First-principles data

With r²SCAN+rVV10, we obtain for the 119Sn nuclear gamma resonance (NGR) spectrum of CoInSn₂Te in P4/mmm, tetragonal a tin isomer shift referenced to SnO₂ or CaSnO₃ of 2.69 mm/s, a tin quadrupole splitting Δ of 4.45 mm/s, a Sn-site Vzz of -53.6 ×10²¹ V/m² and a (Vxx − Vyy)/Vzz at the Sn site of 0.06.

With r2SCAN, we obtain for AmF₆KNa in P1̄, triclinic an average volume per atom of 14.2 Å^3/atom.

With r2SCAN, we obtain for CoHf₂Nb in P4/mmm, tetragonal a Hf-site Vzz of 1.48 ×10²¹ V/m², a (Vxx − Vyy)/Vzz at the Hf site of 0.00, an absolute value of the nuclear quadrupole coupling constant of hafnium of 121 MHz, a highest nuclear quadrupole resonance frequency of hafnium of 25.9 MHz, a Nb-site Vzz of 0.42 ×10²¹ V/m² and a (Vxx − Vyy)/Vzz at the Nb site of 0.00.

With r2SCAN, we obtain for AuO₄Te in C2/m, monoclinic an elastic tensor component C44 of 87.7 GPa, an elastic tensor component C55 of 56.5 GPa, an elastic tensor component C66 of 32.1 GPa, an elastic tensor component C15 of -0.5 GPa, an elastic tensor component C25 of 27.0 GPa and an elastic tensor component C35 of 35.8 GPa.

Calculations on N₄NbSc₃ in Cmmm, orthorhombic with r2SCAN yield an optical dielectric constant (real part, 633 nm) of -2.7 and an Im(ε) at 633 nm of 3.3.

With r2SCAN, we obtain for Ba₂CuP₃Zn₂ in P6₃/mmc, hexagonal a P 3p electron count per atom (filled states) of 4.8 and a normalized first moment of the occupied P 3p projected density of states about the VBM of -2.96 eV.

Calculations on bismuth scandate in R3m, rhombohedral with r2SCAN yield an average volume of bismuth atoms by Bader partitioning of 21.3 Å³, an average volume of scandium atoms by Bader partitioning of 8.4 Å³ and an average volume of oxygen atoms by Bader partitioning of 14.5 Å³.

Calculations on B₃Rh₄ in R3̄m, rhombohedral with r2SCAN yield a color coordinate L* of 76, an a* value of 1, a b* of 5 and a CIELAB chroma C* of 5.

With r2SCAN, we obtain for KThCu2P2 in P-3m1 a partial DOS of Th 6d states at EF per eV and Th atom of 0.98, a partial DOS of Th 5f states at EF per eV and Th atom of 0.26, a partial DOS of Cu 3d states at EF per eV and Cu atom of 0.080 and a partial DOS of P 3p states at EF per eV and P atom of 0.18.

With r2SCAN, we obtain for FeTi₂W in P4/mmm, tetragonal a Ti-site Vzz of 0.54 ×10²¹ V/m², a (Vxx − Vyy)/Vzz at the Ti site of 0.00, an absolute value of the nuclear quadrupole coupling constant of titanium of 3.21 MHz, a highest nuclear quadrupole resonance frequency of titanium of 0.687 MHz, a W-site Vzz of 9.95 ×10²¹ V/m² and a (Vxx − Vyy)/Vzz at the W site of 0.00.

With r2SCAN, we obtain for Al₄Ni₃Pd in P4/mmm, tetragonal a reflectivity at 450 nm of 45 %, a reflectivity at 550 nm of 31 %, a reflectivity at 633 nm of 34 % and a reflectivity at 650 nm of 39 %.

Calculations on NdMg5Ni in Cmcm with r2SCAN yield an average volume of neodymium atoms by Bader partitioning of 24.9 Å³, an average volume of magnesium atoms by Bader partitioning of 17.1 Å³ and an average volume of nickel atoms by Bader partitioning of 42.5 Å³.